* ZnTe(110) (F-43m) on a GdAlO$_3$(001) (Pnma) substrate: r2SCAN+rVV10 with HSE06 band edges (remark: 4f levels left out) VBM of ZnTe relative to GdAlO$_3$ 3.19 eV, CBM of ZnTe relative to GdAlO$_3$ -1.61 eV
* ZrAl$_3$(001) (I4/mmm) on top of Cu(100) (Fm-3m): r2SCAN+rVV10 W$_{sep}$ 3.31 J/m^2, smallest cross-interface atomic separation 2.41 Å, work function of ZrAl$_3$ minus that of Cu -0.37 eV
* Si(100) with an epitaxial SrTiO$_3$ overlayer, with 0 added O atoms: r2SCAN with dielectric-dependent hybrid r2SCAN band edges (remark: this method failed its lab check) valence-edge offset (hole barrier) 2.40 eV, internal photoemission barrier 1.36 eV
* HfO$_2$(011) (Pbca) on top of Ta$_2$O$_5$(100) (C2/c): r2SCAN+rVV10 W$_{sep}$ 2.03 J/m^2, smallest cross-interface atomic separation 2.04 Å, interface dipole -1.03 eV
* interface of ZnSSe (68.75% Se) with AlAs$_{0.6875}$P$_{0.0625}$Sb$_{0.25}$, strained to GaAs (110): HSE06 + SOC VBM of ZnS$_{0.3125}$Se$_{0.6875}$ relative to AlAs$_{0.6875}$P$_{0.0625}$Sb$_{0.25}$ -1.167 eV, calculated band gap of ZnS$_{0.3125}$Se$_{0.6875}$ 2.379 eV, calculated band gap of AlAs$_{0.6875}$P$_{0.0625}$Sb$_{0.25}$ 1.287 eV
* HfGe2 on BeTe(110): r2SCAN with HSE06 band edges (remark: this method failed a lab check: a barrier's change between two contacts on one III–V crystal; this method failed a lab check: a barrier's change between two nitrides or other such compounds on Si or Ge) electron barrier height 1.69 eV, hole barrier height 0.72 eV
* Mo in place of Co at the interface of CoSi2(001) on Si0.5Ge0.5(001), 1.62×10¹⁴ per cm²: r2SCAN meta-GGA (remark: a lone dopant may differ; an idealized interface; this method failed its lab check) change in electron barrier height upon doping 0.10 eV
* AlN(10-10) (P6$_3$mc) on top of CuGaO$_2$(11-20) (R-3m): r2SCAN+rVV10 W$_{sep}$ 3.16 J/m^2, smallest cross-interface atomic separation 1.82 Å, interface dipole 0.94 eV